Computed values

formula; system; functional; remark; result
bare Al(111); "surface Al atom (bonded to 9 Al, and to Cu of the adsorbate; 0.1 Å below the adsorbate-free surface's top heavy atom; one of 3 alike) beside the adsorbed product of the step Cu(acac)2 → Cu(acac)* + acac*, coverage 0.91 per nm²"; PBEsol ΔSCF on r2SCAN+rVV10 geometries; "its lab check passed, but had no case like this; the product may have lower forms"; "binding energy of the Al 2p3/2 photoemission line (zero at the Fermi level, calibrated using one measured line) 72.49 eV; Al 2p3/2 binding energy shift relative to the substrate peak -0.15 eV"
non-crystalline Al2O3 carrying 7.2 fluorine atoms per nm² of surface; "surface Al atom (bonded to F and 4 O, and to C of the adsorbate; 1.7 Å below the adsorbate-free surface's top heavy atom) beside intact adsorbed Pt(MeCp)Me3, coverage 0.90 per nm²"; r2SCAN ΔSCF on r2SCAN+rVV10 geometries; "its lab check passed, but had no case like this; one small patch, and a learned potential made the glass; the surface is metastable, as it has a lower form; its calibration, in a metal, may not carry over"; Al 2p3/2 binding energy (referenced to the vacuum level of the adsorbate-free surface, calibrated to one measured line) 81.38 eV